DFT results

Within GAM, FrAg₂CuTe₂ (C2/m, #12) (remark: doubtful: it relaxed to a cell whose proportions differ from the given one's by over 8%) is found to have a transverse speed of sound in a polycrystal of 1.112 km/s and an elastic Debye temperature of 106.1 K.

Within DFT (PBEsol), Hf₄FeZn₃ (P4/mmm, #123) (ferromagnetically ordered) is found to have a transverse speed of sound in a polycrystal of 2.057 km/s and an elastic Debye temperature of 268.5 K.

MnIr₂Sn₄ (R3̄m, #166) was studied in DFT (r2SCAN) (remark: not the ground state; doubtful: it relaxed to a cell whose proportions differ from the given one's by over 8%), where its transverse speed of sound in a polycrystal equals 1.361 km/s and its elastic Debye temperature equals 169.6 K.

Ba2TiO3H (Immm) was studied in hybrid DFT (HSE06), where its transverse speed of sound in a polycrystal equals 2.906 km/s and its elastic Debye temperature equals 388.9 K.